Computed values

Compound, Space group, Case, Method, Average DOS within approximately ±0.4 eV of the Fermi level [states/eV per atom]
HfTa3C2As2, No. 156, "neutral C-site vacancy (next to 3 Hf and 3 Ta), 32-atom cell", PBEsol, 0.333